First-principles data

Crystal  Case  Theory  Remark  Defect–domain-wall binding energy (positive = attractive) [eV]
vacancy of O at the head-to-tail 90° domain wall on (011) in polar orthorhombic (Pca21) HfO2  a twin that exchanges b and c, by the operation (a,c,b), charge 0, defect at (0.25, 0.75, 0.25) of the non-polar parent's cell, O site 3-fold in one domain and 4-fold in the other, one defect per 74 Å² of wall  LDA on r2SCAN+rVV10 geometries  not checked against measurements; the wall slides freely from some places  0.231
V_O at the 180° domain wall parallel to (010) in the polar orthorhombic Pca2₁ phase of Hf$_{0.5}$Zr$_{0.5}$O$_2$  with the tetragonal pattern kept and the polar layers in register, cations ordered in planes that alternate along c, at -1% biaxial strain across the polar axis, charge 0, defect at (0.25, 0.75, 0.25) of the non-polar parent's cell, 3-fold O site, one defect per 53 Å² of wall  PBEsol on r2SCAN+rVV10 geometries  not checked against measurements; the wall slides freely from some places; the wall is held partway through a step, so it depends on the defects' spacing  0.109